Calculated properties

We ran DFT-r2SCAN on monoclinic C12H8Br2S (Pc) and found that its r2SCAN gap without the coupling is 2.45 eV. We ran DFT-r2SCAN on monoclinic PaLi2KBr8 (C2/m) and found that its r2SCAN gap without the coupling is 1.40 eV. We ran DFT-r2SCAN on RbNa2LiF4 (Cmcm) and found that its r2SCAN gap without the coupling is 7.18 eV. We ran DFT-r2SCAN on LaOF (F-43m) and found that its r2SCAN gap without the coupling is 5.32 eV. We ran DFT-r2SCAN on monoclinic BeCsH3 (C2/m) and found that its r2SCAN gap without the coupling is 4.54 eV. We ran DFT-r2SCAN on monoclinic ammonium dithiocarbamate (Cc) and found that its r2SCAN gap without the coupling is 2.92 eV. When rhombohedral Mg3CaFr4F12 (R-3m) is calculated with DFT-r2SCAN, the r2SCAN gap without the coupling is 7.33 eV. When rhombohedral In4Br7 (R-3m) is calculated with DFT-r2SCAN, the r2SCAN gap without the coupling is 2.49 eV. When orthorhombic beryllium silicon nitride is calculated with DFT-r2SCAN, the r2SCAN gap without the coupling is 5.80 eV. When κ-aluminium fluoride is calculated with DFT-r2SCAN, the r2SCAN gap without the coupling is 8.68 eV. Experimentally, AlF3 (R-3c) has a band gap of 11.0 eV (approximate value). We ran DFT-r2SCAN on cubic VAlSr2O6 (Fm-3m) and found that its r2SCAN gap without the coupling is 1.52 eV. We ran DFT-r2SCAN on K2MgBe2Se4 (C2/m) and found that its r2SCAN gap without the coupling is 3.31 eV. When triclinic C4H8N10O2 (P-1) is calculated with DFT-r2SCAN, the r2SCAN gap without the coupling is 2.17 eV. When C26H32Cd2N6O12 (P-1) is calculated with DFT-r2SCAN, the r2SCAN gap without the coupling is 3.86 eV. We ran DFT-r2SCAN on tetragonal ReMg4N5 (I4) and found that its r2SCAN gap without the coupling is 1.51 eV. When YCuTeS (R-3m) is calculated with DFT-r2SCAN, the r2SCAN gap without the coupling is 1.37 eV.